We ran r²SCAN-L on MgHgZn2Se4 in R3m and found that its effective mass of electrons is 0.09 m0.
We ran ωB97X on KAu in Fm-3m and found that its calculated Eg^dir is 6.494 eV.
We ran PBEsol+DMFT on MnP-type NiSi in Pnma (+1% biaxial strain in the (100) plane) and found that its largest persistent d-electron local moment in the paramagnet is 0.003 Bohr magnetons, its largest instantaneous d-shell moment m_inst is 0.975 Bohr magnetons and its mass enhancement factor is 1.110.
When thortveitite (Sc2Si2O7) in C2/m (ε = +1% along [001], all other strain components zero) is calculated with DFT-r2SCAN, the ε(0) is 9.9.
We ran DFT-r2SCAN on Na4Be4AsP3 in I4mm (P = 9 GPa) and found that its volume per atom is 14.2 Å3/atom.
We ran revTPSS on SrCa5S2Se4 in C2/m (remark: doubtful: it includes the strain energy of another functional's geometry) and found that its ΔH_mix relative to Sr3SSe2 (Immm) and Ca3SSe2 (Immm) is 7.656 meV atom⁻¹.
When Na6AgAuO2 in P-6m2 is calculated with LAK (remark: doubtful), the mh* (harmonic average over directions) is 2.191 m0.
We ran DFT-PBEsol on L21 NbRu2Al (biaxially strained by +1% in the (001) plane) and found that its lowest optical phonon frequency at Γ (imaginary shown as negative) is 194.7 cm-1.